- aqueous peracetic acid oxidation of Si–H in SiH2(SiH3)-H with HF present, a cluster model of Si, 3 further explicit waters, etchant at 1 mol/L, its parts already together, one-step oxidation: ωB97M-V/C-PCM//B3LYP-D4 (remark: this method missed its lab check) ΔG_RC relative to isolated reactants (T = 25 °C) 33.3 kJ mol⁻¹, ΔG‡ relative to separated reactants for Si-O bond formation, H-O bond formation, Si-H bond breaking, O-O bond breaking and H transfer, 25 °C 150.3 kJ mol⁻¹, ΔG(separated reactants → product complex) at 25 °C -390.0 kJ mol⁻¹